Computed values

Within DFT-PBEsol, a neutral S vacancy defect (next to 1 Ga and 2 In) in InGaSTe (space group Pm) (supercell of 32 atoms) is found to have an average outward relaxation of the first-neighbor shell around the defect of -0.064 Å and a displacement d_max of the most displaced host atom of 0.903 Å.

Within DFT-r2SCAN, a neutral Mg vacancy (next to 2 Bi and 10 Mg) in Mg8Bi (space group I4/mmm) (72-atom cell) is found to have an average outward relaxation of the first-neighbor shell around the defect of -0.024 Å and a displacement d_max of the most displaced host atom of 0.081 Å.

A neutral Br vacancy defect in Na2HOBr (space group P2_1/m) (supercell of 30 atoms) was studied in DFT-r2SCAN, where its average outward relaxation of the first-neighbor shell around the defect equals -0.031 Å and its displacement d_max of the most displaced host atom equals 0.051 Å.

Within DFT-r2SCAN, neutral Mg on the Cd site in CsMg3CdAs3 (space group Pmm2) (supercell of 32 atoms) is found to have an average outward relaxation of the first-neighbor shell around the defect of -0.018 Å and a displacement d_max of the most displaced host atom of 0.101 Å.

Within DFT-PBEsol, neutral Se on the S site (site 1 of 3) in Ge7S3Se4 (space group Cm) (supercell of 42 atoms) is found to have an average outward relaxation of the first-neighbor shell around the defect of 0.057 Å and a displacement d_max of the most displaced host atom of 0.094 Å.

A neutral Sn vacancy in SnGeSi4N8 (space group I-4) (56-atom cell) was studied in DFT-HSE06, where its average outward relaxation of the first-neighbor shell around the defect equals -0.069 Å and its displacement d_max of the most displaced host atom equals 0.086 Å.

Neutral Ni on the Pt site (site 2 of 2) in MnFePt2Ni12 (space group P4/mmm) (supercell of 32 atoms) was studied in DFT-PBEsol, where its average outward relaxation of the first-neighbor shell around the defect equals -0.048 Å and its displacement d_max of the most displaced host atom equals 0.052 Å.

A neutral Ca vacancy defect (13-fold site) in Ca3Pd2Ag (space group P4/mmm) (supercell of 24 atoms) was studied in DFT-r2SCAN, where its average outward relaxation of the first-neighbor shell around the defect equals -0.123 Å and its displacement d_max of the most displaced host atom equals 0.800 Å.

Neutral Cd on the Hg site (site 3 of 3) in CdHg3Te4 (space group R3m) (supercell of 32 atoms) was studied in DFT-r2SCAN, where its average outward relaxation of the first-neighbor shell around the defect equals -0.006 Å and its displacement d_max of the most displaced host atom equals 0.011 Å.

A neutral O vacancy defect (site 2 of 3) in lead metastannate (PbSnO3) (space group C2/c) (supercell of 40 atoms) was studied in DFT-HSE06, where its average outward relaxation of the first-neighbor shell around the defect equals -0.073 Å and its displacement d_max of the most displaced host atom equals 0.529 Å.

A neutral Sr vacancy defect in SrBi2ZrO6 (space group R3) (supercell of 40 atoms) was studied in DFT-HSE06, where its average outward relaxation of the first-neighbor shell around the defect equals 0.222 Å and its displacement d_max of the most displaced host atom equals 1.108 Å.

Within DFT-r2SCAN, a neutral Cu-on-Ir antisite in IrCuO4 (space group I41md) (24-atom cell) is found to have an average outward relaxation of the first-neighbor shell around the defect of 0.040 Å and a displacement d_max of the most displaced host atom of 0.068 Å.